Compound	Case	Functional	Remark	Energy relative to the polar form [meV per 4-atom cell]
2D SnS (monolayer, SnS prototype)	at +2% strain along the armchair axis with the other axis held, in a form with no polar shift, on the polar form's lattice	HSE06 on r2SCAN+rVV10 geometries	not checked against measurements	168.79
SnS-type GeSe monolayer	biaxially strained by -1%, polar distortion removed, polar-phase cell retained	DFT (LDA)	not checked against measurements	17.76
SnS-type GeS monolayer	at +4% strain along the zigzag axis with the other axis held, in a form with no polar shift, on the polar form's lattice	DFT-r2SCAN	not checked against measurements	938.66
SnS-type SnSe monolayer	at +4% strain along the armchair axis with the other axis held, in a form with no polar shift, on the polar form's lattice	HSE06 on r2SCAN+rVV10 geometries	not checked against measurements	166.62
SnS-type SnTe monolayer	biaxially strained by +4%, polar distortion removed, polar-phase cell retained	DFT-PBEsol	not checked against measurements	19.47